compound	symmetry	system	theory	remark	result
Ti3Ta3Al2C4	P3m1	-	DFT-PBE	-	density of states within about 0.4 eV of the Fermi level 0.317 states/eV per atom
Sn₇C₃Ge₄	#160	-	vdW-DF-C09	-	density of states within about 0.4 eV of the Fermi level 0.132 states/eV per atom
PbSi₅Ge₄C₂	#8	+0.5% biaxial strain in the (001) plane	SCAN	-	density of states within about 0.4 eV of the Fermi level 0.090 states/eV per atom
Fe₇O₈	#166	-1.5% uniaxial strain along [0001]	DFT-PBEsol	-	density of states within about 0.4 eV of the Fermi level 0.780 states/eV per atom; spin polarisation near the Fermi level -15.12 %; largest spin moment on one atom 3.561 μB; energy relative to the unstrained cell 1.072 meV/atom; uniaxial stress, positive in tension -1.954 GPa
TaWN2	Pmm2	+1.5% biaxial strain in the (001) plane	DFT (r2SCAN)	-	density of states within about 0.4 eV of the Fermi level 0.390 states/eV per atom; energy relative to the unstrained cell 12.00 meV/atom; mean in-plane stress, positive in tension 11.91 GPa
Zr₈CN₇	#12	+3.6% uniaxial strain along [100]	DFT (r2SCAN)	-	density of states within about 0.4 eV of the Fermi level 0.299 states/eV per atom
W₆AlSiC₄	#187	-	PW91	-	density of states within about 0.4 eV of the Fermi level 0.611 states/eV per atom
LuPt₄P₂	#136	-	DFT-PBEsol	-	density of states within about 0.4 eV of the Fermi level 0.329 states/eV per atom; shear modulus (Hill average) 49.19 GPa; Young's modulus (Hill average) 136.3 GPa; elastic constant C11 242.3 GPa; elastic constant C12 179.5 GPa; elastic constant C13 170.2 GPa
HfZrMo4N6	P312	+1% biaxial strain in the (0001) plane, other dimensions held	r²SCAN+SOC	-	density of states within about 0.4 eV of the Fermi level 0.307 states/eV per atom
ordered W₀.₅Mo₀.₅O₂	#113	-	DFT (r2SCAN)	-	density of states within about 0.4 eV of the Fermi level 0.239 states/eV per atom
Hf₃Nb₄C₃N₄	#8	-	DFT (r2SCAN)	-	density of states within about 0.4 eV of the Fermi level 0.313 states/eV per atom
TiNb₂N₃	#12	-2.4% biaxial strain in the (001) plane	r²SCAN+D3(BJ)	-	density of states within about 0.4 eV of the Fermi level 0.414 states/eV per atom
antiperovskite Cr₃PtN	-	no spin	PW91	-	density of states within about 0.4 eV of the Fermi level 1.314 states/eV per atom
MoWN2	P-3m1	-	DFT-PBE	-	density of states within about 0.4 eV of the Fermi level 0.460 states/eV per atom; energy relative to the P-6m2 order with 12% unlike pairs 0.238 meV/atom
TaSiC2	P3m1	P3m1 order with 38% unlike pairs	DFT-PBEsol	doubtful: the average over energy may be far from the value at the Fermi level itself, and can even change the other way	density of states within about 0.4 eV of the Fermi level 0.321 states/eV per atom
WS₃	#191	at 4 GPa	DFT-PBEsol	-	density of states within about 0.4 eV of the Fermi level 0.526 states/eV per atom
MoV₃S₈	#12	-	DFT (r2SCAN)	-	density of states within about 0.4 eV of the Fermi level 0.753 states/eV per atom
ordered RuCl₁.₅Br₁.₅	#6	+1% biaxial strain in the (001) plane	DFT (LDA)	doubtful	density of states within about 0.4 eV of the Fermi level 0.610 states/eV per atom
Li4Fe3NiO8	R-3m	-3.6% biaxial strain in the (0001) plane	WC	-	density of states within about 0.4 eV of the Fermi level 0.575 states/eV per atom; spin polarisation near the Fermi level -59.16 %; largest spin moment on one atom 1.224 μB
Ag₂ZnSiH₈	#156	-	DFT (LDA)	-	density of states within about 0.4 eV of the Fermi level 0.131 states/eV per atom
RuCo₂PdSi₈	#47	-	optB86b-vdW	-	density of states within about 0.4 eV of the Fermi level 0.317 states/eV per atom
TaNbW₂O₈	#35	-	DFT-PBEsol	-	density of states within about 0.4 eV of the Fermi level 0.377 states/eV per atom
Ni4Bi3Sb	P-3m1	P-3m1 order with 25% unlike pairs	DFT-PBEsol	-	density of states within about 0.4 eV of the Fermi level 0.598 states/eV per atom; energy relative to the P-6m2 order 0.116 meV/atom
WCoNi₂Si₈	#99	-	optB88-vdW	-	density of states within about 0.4 eV of the Fermi level 0.299 states/eV per atom